a-La2O3/a-SiO2 interface with a nearby oxygen vacancy (1.2 Å into the amorphous SiO2 from interface 1, total charge 0, reaction: Si-Si + H2O → Si-OH + H-Si) was studied in DFT (r2SCAN) (remark: one path at one site in one model; a route with other bond changes is lower; the reactants have a lower arrangement; only H's modes are counted; not checked against measurements), where its change in forward barrier height due to zero-point energy, for hydrogen equals -0.167 eV, its ZPE correction to the forward barrier (D) equals -0.118 eV, its zero-point contribution to the barrier of the back reaction with hydrogen equals -0.084 eV, its zero-point correction to the reverse barrier with deuterium equals -0.060 eV, its zero-point energy of the products minus that of the reactants, with hydrogen equals -0.083 eV and its ΔZPE of reaction for D equals -0.058 eV.
a missing oxygen atom near the interface of o-Hf0.5Zr0.5O2(100) on a-Al2O3 (0.8 Å into the orthorhombic Hf0.5Zr0.5O2 from interface 1, total charge 0, reaction: the O vacancy + H2 → 2 H on its cations) was studied in DFT (r2SCAN) (remark: one path at one site in one model; the bonds that change differ from those named; the start was held apart, and is no minimum; a carrier stays in the bands, so the reacting atoms have another charge; only H's modes are counted; not checked against measurements), where its change in forward barrier height due to zero-point energy, for hydrogen equals -0.074 eV, its ZPE correction to the forward barrier (D) equals -0.052 eV, its zero-point contribution to the barrier of the back reaction with hydrogen equals -0.144 eV, its zero-point correction to the reverse barrier with deuterium equals -0.102 eV, its zero-point energy of the products minus that of the reactants, with hydrogen equals 0.070 eV and its ΔZPE of reaction for D equals 0.050 eV.
a dangling bond of N3≡Si• type near the Si3N4 interface with both polar faces of Al0.25Ga0.75N (1.0 Å into the amorphous Si3N4 from interface 2, the N face, (000-1), of Al0.25Ga0.75N against Si3N4, total charge 0, reaction: Si-H + HF → Si-F + H2) was studied in DFT (r2SCAN) (remark: one path at one site in one model; only H's modes are counted; not checked against measurements), where its change in forward barrier height due to zero-point energy, for hydrogen equals -0.091 eV, its ZPE correction to the forward barrier (D) equals -0.064 eV, its zero-point contribution to the barrier of the back reaction with hydrogen equals -0.029 eV, its zero-point correction to the reverse barrier with deuterium equals -0.020 eV, its zero-point energy of the products minus that of the reactants, with hydrogen equals -0.062 eV and its ΔZPE of reaction for D equals -0.044 eV.
Within DFT (r2SCAN), a-Al2O3/a-SiO2 interface with a nearby oxygen vacancy (0.9 Å into the amorphous SiO2 from interface 1, total charge 0, reaction: Si-Si + a free H atom → Si• + H-Si, or a bridge of H) (remark: one path at one site in one model; the start is hardly a minimum; the reactants have a lower arrangement; only H's modes are counted; not checked against measurements) is found to have a change in forward barrier height due to zero-point energy, for hydrogen of 0.000 eV, a ZPE correction to the forward barrier (D) of 0.000 eV, a zero-point contribution to the barrier of the back reaction with hydrogen of -0.190 eV, a zero-point correction to the reverse barrier with deuterium of -0.134 eV, a zero-point energy of the products minus that of the reactants, with hydrogen of 0.190 eV and a ΔZPE of reaction for D of 0.135 eV.